Simulation summary

With r2SCAN+rVV10, we obtain for a surface O atom (bonded to 3 Ti; 0.1 Å below the adsorbate-free surface's top heavy atom) beside intact adsorbed MoCl5 on TiN(111) with a mixed O/OH termination (O:OH = 2:1) filling all sites of the next N layer (θ = 1.08 nm⁻²) (remark: an idealized termination; may be in another magnetic state; a bond of the surface opens) a d_min(O–Ti) of 1.88 Å and a d_max(O–Ti) of 2.00 Å.